compound, space group, case, theory, remark, result
4H-Ge, No. 194, "+1.5% shear, axes [11-20] and [1-100]", r²SCAN, -, mean nearest-neighbour (NN) spacing 2.448 Å; minimum first-shell coordination distance d_min of Ge 2.448 Å; longest Ge–X distance (X = first-shell neighbor) 2.474 Å
Ga5FeLa, No. 123, constrained to the UFeGa5 lattice, GGA-PBEsol, -, mean nearest-neighbour (NN) spacing 2.579 Å; ⟨d⟩ from the La site to its 14 NNs 3.007 Å
CoNi4Pt5, No. 123, "+1.8% shear, axes [110] and [001]", GGA-PBEsol, -, mean nearest-neighbour (NN) spacing 2.582 Å; minimum first-shell coordination distance d_min of Pt 2.578 Å; longest Pt–X distance (X = first-shell neighbor) 2.673 Å
Au2Ti, No. 139, "+3.6% shear, axes [100] and [001]", GGA-PBEsol, -, mean nearest-neighbour (NN) spacing 2.749 Å; minimum first-shell coordination distance d_min of Au 2.749 Å; longest Au–X distance (X = first-shell neighbor) 2.833 Å
VCoGe, Pnma, "-2.4% biaxial strain in the (001) plane, other dimensions held", r²SCAN, -, mean nearest-neighbour (NN) spacing 2.335 Å; minimum first-shell coordination distance d_min of Co 2.261 Å; longest Co–X distance (X = first-shell neighbor) 2.846 Å
Pt4UB, No. 191, "(11-20) plane strained biaxially by +1.5%, remaining dimensions unchanged", GGA-PBEsol, -, mean nearest-neighbour (NN) spacing 2.453 Å; minimum first-shell coordination distance d_min of Pt 2.206 Å; longest Pt–X distance (X = first-shell neighbor) 3.144 Å
β-InSe, P63/mmc, +2.4% shear strain between [1-100] and [11-20], HSE06+D3, -, mean nearest-neighbour (NN) spacing 2.634 Å; minimum first-shell coordination distance d_min of In 2.634 Å; longest In–X distance (X = first-shell neighbor) 2.789 Å
NiCs2TeO6, No. 164, constrained to the Cs2PdTeO6 lattice, r²SCAN, doubtful: two programs disagree under PBEsol, mean nearest-neighbour (NN) spacing 2.206 Å